Within LAK on r2SCAN geometries, an O atom (neighbours Ga at 1.83 Å (which has 4 O), Ga at 1.83 Å (2 O), Zn at 2.00 Å (4 O); 2.89 Å from the defect) at an O vacancy holding one H (charge 0; as H on metal; the missing O was bonded to 1 Ga and 2 Zn; nearest metals Zn at 1.6 Å, Zn at 1.8 Å, Ga at 2.2 Å, Zn at 3.3 Å and Ga at 3.3 Å) in amorphous InGaZnO4 with a low mass density of 5.53 g cm⁻³ (remark: not checked against measurements; a learned potential made the glass; this form is never the stable one in HSE06) is found to have a ¹⁷O a_iso of -46.4 MHz, a principal ¹⁷O hyperfine coupling constant of smallest magnitude of -31.8 MHz, a ¹⁷O hyperfine coupling A_yy (intermediate-magnitude principal value) of -32.2 MHz and a largest-magnitude principal component of the oxygen-17 hyperfine interaction of -75.1 MHz.

An O atom (neighbours Ga at 1.89 Å (which has 5 O), Ga at 1.90 Å (3 O), Zn at 1.95 Å (4 O); 2.78 Å from the defect) at an O vacancy (charge +1; the missing O was bonded to 1 Ga and 2 Zn; nearest metals Ga at 1.6 Å, Zn at 1.9 Å, Zn at 2.1 Å, Ga at 2.9 Å and Zn at 3.4 Å) in a-Ga-Zn-O (cation ratio Ga:Zn = 1:2) was studied in LAK on r2SCAN geometries (remark: not checked against measurements; a learned potential made the glass; this form is never the stable one in HSE06), where its ¹⁷O a_iso equals -61.9 MHz, its principal ¹⁷O hyperfine coupling constant of smallest magnitude equals -52.3 MHz, its ¹⁷O hyperfine coupling A_yy (intermediate-magnitude principal value) equals -52.4 MHz and its largest-magnitude principal component of the oxygen-17 hyperfine interaction equals -80.8 MHz.

Within LAK on r2SCAN geometries, an O atom (neighbours Ga at 1.91 Å (which has 4 O), Zn at 1.99 Å (4 O), Zn at 2.06 Å (4 O), In at 2.27 Å (5 O); 2.94 Å from the defect) at an O vacancy with one H 2.0 Å away (charge 0; as H on metal; the missing O was bonded to 2 In and 2 Zn; the metals nearest to the vacant site are In at 2.1 Å, In at 2.2 Å, Zn at 2.2 Å, Zn at 2.4 Å and Zn at 3.4 Å) in amorphous mixed oxide of indium, gallium and zinc in the atomic proportions 2:1:1 (remark: not checked against measurements; a learned potential made the glass; it may ionize in a larger cell; this form is never the stable one in HSE06) is found to have a ¹⁷O a_iso of -76.3 MHz, a principal ¹⁷O hyperfine coupling constant of smallest magnitude of -67.9 MHz, a ¹⁷O hyperfine coupling A_yy (intermediate-magnitude principal value) of -68.2 MHz and a largest-magnitude principal component of the oxygen-17 hyperfine interaction of -92.8 MHz.

An O atom (neighbours Ga at 1.89 Å (which has 5 O), Zn at 2.11 Å (4 O), In at 2.11 Å (4 O), Zn at 2.13 Å (4 O); 3.5 Å from the defect) at an O vacancy holding one H (charge 0; as H on metal; the missing O was bonded to 1 In, 1 Ga and 1 Zn; nearest metals Ga at 1.9 Å, Zn at 2.0 Å, In at 2.1 Å, In at 3.2 Å and In at 3.2 Å) in amorphous mixed oxide of indium, gallium and zinc in the atomic proportions 2:3:1 was studied in r²SCAN (remark: not checked against measurements; a learned potential made the glass; it may ionize in a larger cell; this form is never the stable one in HSE06), where its ¹⁷O a_iso equals -38.0 MHz, its principal ¹⁷O hyperfine coupling constant of smallest magnitude equals -28.5 MHz, its ¹⁷O hyperfine coupling A_yy (intermediate-magnitude principal value) equals -28.7 MHz and its largest-magnitude principal component of the oxygen-17 hyperfine interaction equals -56.8 MHz.

An O atom (neighbours Ga at 1.86 Å (which has 4 O), Ga at 1.93 Å (3 O), Ga at 1.94 Å (5 O); 2.71 Å from the defect) at an O vacancy holding one H (charge 0; as H on metal; the missing O was bonded to 2 Ga and 1 Zn; nearest metals Ga at 1.6 Å, Zn at 2.1 Å, Ga at 2.8 Å, Ga at 3.1 Å and Ga at 3.2 Å) in amorphous Ga-Zn oxide (Ga:Zn = 5:1) was studied in r²SCAN (remark: not checked against measurements; a learned potential made the glass; this form is never the stable one in HSE06), where its ¹⁷O a_iso equals -105 MHz, its principal ¹⁷O hyperfine coupling constant of smallest magnitude equals -92.0 MHz, its ¹⁷O hyperfine coupling A_yy (intermediate-magnitude principal value) equals -93.0 MHz and its largest-magnitude principal component of the oxygen-17 hyperfine interaction equals -129 MHz.

An O atom (neighbours Ga at 1.86 Å (which has 4 O), Ga at 1.98 Å (5 O), In at 2.17 Å (6 O); 2.86 Å from the defect) at an O vacancy with one H 3.0 Å away (charge 0; as H on metal; the missing O was bonded to 3 Ga; the metals nearest to the vacant site are Ga at 1.6 Å, Ga at 1.8 Å, Ga at 2.2 Å, Ga at 3.5 Å and Ga at 3.5 Å) in a-In-Ga-O (cation ratio In:Ga = 1:5) was studied in r²SCAN (remark: not checked against measurements; a learned potential made the glass; this form is never the stable one in HSE06), where its ¹⁷O a_iso equals -62.0 MHz, its principal ¹⁷O hyperfine coupling constant of smallest magnitude equals -43.0 MHz, its ¹⁷O hyperfine coupling A_yy (intermediate-magnitude principal value) equals -44.0 MHz and its largest-magnitude principal component of the oxygen-17 hyperfine interaction equals -101 MHz.

Within HSE06 on r2SCAN geometries, an O atom (neighbours Ga at 1.83 Å (which has 3 O), In at 2.11 Å (6 O), In at 2.14 Å (4 O); 2.7 Å from the defect) at an O vacancy with one H 3.5 Å away (charge 0; as H on metal; the missing O was bonded to 1 In, 1 Ga and 2 Zn; the metals nearest to the vacant site are In at 1.7 Å, In at 2.2 Å, In at 2.3 Å, Zn at 2.9 Å and Ga at 3.4 Å) in amorphous mixed oxide of indium, gallium and zinc in the atomic proportions 4:2:3 (remark: not checked against measurements; a learned potential made the glass; this form is never the stable one in HSE06) is found to have a ¹⁷O a_iso of -34.6 MHz, a principal ¹⁷O hyperfine coupling constant of smallest magnitude of -27.1 MHz, a ¹⁷O hyperfine coupling A_yy (intermediate-magnitude principal value) of -27.3 MHz and a largest-magnitude principal component of the oxygen-17 hyperfine interaction of -49.3 MHz.